Calculated properties

Hf3Zr4CN6 (P1), neutral N vacancy (site 1 of 6), 28-atom cell, from the pure elements
functional: r²SCAN
remark: doubtful
formation energy E_f: 3.54 eV

europium gallium oxide (Eu3GaO6) (Cmc2_1), neutral V_O center (site 4 of 4), 40-atom cell, μ_i = μ_i(pure element)
functional: HSE06
remark: doubtful: it includes the strain energy of another functional's geometry
formation energy E_f: 4.96 eV